P2S [Imm2], temperature: 300 by r²SCAN -> lattice thermal conductivity in its best direction at 300 K by the Boltzmann equation in r2SCAN 11.40 W/(m K), lattice thermal conductivity in r2SCAN at 300 K in the worst direction 3.22 W/(m K), ratio of the lattice thermal conductivity in r2SCAN at 300 K in the best direction to that in the worst 3.5, mean lattice thermal conductivity with one isotope of each element at 300 K by the Boltzmann equation in r2SCAN 6.54 W/(m K), mean width of the phonons, as a share of their frequency, in r2SCAN at 300 K 0.9 %, share of the lattice thermal conductivity that is tunnelling between modes at 300 K by the Boltzmann equation in r2SCAN 2 %